{"compound": "Co2NiRuSi8", "space_group": "Pmm2", "method": "PBEsol", "density of states within about 0.4 eV of the Fermi level [states/eV per atom]": 0.368}
{"compound": "Ca₃Cl₂Cu₂O₄", "space_group": "I4/mmm", "system": "neutral vacancy on the O sublattice, 44 atoms/cell", "method": "LDA", "density of states within about 0.4 eV of the Fermi level [states/eV per atom]": 0.128}
{"compound": "SnTe₂ (tin telluride)", "space_group": "I4₁/amd", "system": "neutral vacancy on the Te sublattice, 24 atoms/cell", "method": "r²SCAN", "density of states within about 0.4 eV of the Fermi level [states/eV per atom]": 0.371}
{"compound": "Zr₃NbW₂N₆ (zirconium niobium tungsten nitride)", "space_group": "Cm", "method": "r²SCAN", "density of states within about 0.4 eV of the Fermi level [states/eV per atom]": 0.273}
{"compound": "Rh-Co compound RhCo", "space_group": "P6̄m2", "system": "neutral Rh on the Co site, 36 atoms/cell", "method": "PBE", "density of states within about 0.4 eV of the Fermi level [states/eV per atom]": 1.233, "spin polarisation near the Fermi level [%]": -13.47, "net spin moment of the cell [μB]": 42.41, "largest spin moment on one atom [μB]": 2.004}
{"compound": "SrAg₂AlSb (strontium silver aluminum antimonide)", "space_group": "I4mm", "method": "LDA", "density of states within about 0.4 eV of the Fermi level [states/eV per atom]": 0.289}
{"compound": "MoTaTe4", "space_group": "P-6m2", "system": "Cr substituting for Mo, 1 in 4", "method": "r2SCAN+rVV10", "remark": "doubtful: the cells may differ in a second way, such as a distortion that only some of them made, so their differences needn't come from the stated change", "density of states within about 0.4 eV of the Fermi level [states/eV per atom]": 0.389}
{"compound": "Hf4CN3", "space_group": "Pm-3m", "method": "optB86b-vdW", "density of states within about 0.4 eV of the Fermi level [states/eV per atom]": 0.258, "energy of mixing from HfN and HfC in the Fm-3m structure [meV/atom]": -46.02}
{"compound": "AlAsAuPPt₁₀", "space_group": "Pmm2", "method": "r²SCAN", "density of states within about 0.4 eV of the Fermi level [states/eV per atom]": 0.437}
{"compound": "Ti₃Co₂NiSi₃ (titanium cobalt nickel silicide)", "space_group": "Amm2", "system": "Hf at the Ti position (15-fold site), substitution level 1/12", "method": "PBE", "density of states within about 0.4 eV of the Fermi level [states/eV per atom]": 0.755}
{"compound": "NbWSe₄ (niobium tungsten selenide)", "space_group": "P6̄m2", "system": "with -2.4% equibiaxial strain applied parallel to (0001)", "method": "GFN1-xTB (tight binding)", "remark": "doubtful: it relaxed to a cell whose proportions differ from the given one's by over 8%", "density of states within about 0.4 eV of the Fermi level [states/eV per atom]": 0.563}
{"compound": "AsCdPSn", "space_group": "R3m", "method": "LDA", "density of states within about 0.4 eV of the Fermi level [states/eV per atom]": 0.256}
{"compound": "Ti₃AlC (titanium aluminum carbide)", "space_group": "R3̄m", "system": "N at the C position, substitution level 1/7", "method": "r²SCAN", "density of states within about 0.4 eV of the Fermi level [states/eV per atom]": 0.659}
{"compound": "Co-Ni-Cu compound CoNiCu₂", "space_group": "Cm", "system": "Zn at the Co position (next to 2 Co, 5 Cu and 5 Ni), substitution level 1/6", "method": "PBE", "density of states within about 0.4 eV of the Fermi level [states/eV per atom]": 0.952, "spin polarisation near the Fermi level [%]": -55.52, "net spin moment of the cell [μB]": 9.918, "largest spin moment on one atom [μB]": 1.653}
{"compound": "fluorite-type CoSi2", "space_group": "Fm-3m", "system": "Cu substituting for Co, 1 in 8", "method": "PBE", "density of states within about 0.4 eV of the Fermi level [states/eV per atom]": 0.286}
{"compound": "CuInSTe", "space_group": "R3m", "system": "Ni at the Cu position, substitution level 1/7", "method": "r²SCAN", "density of states within about 0.4 eV of the Fermi level [states/eV per atom]": 0.275}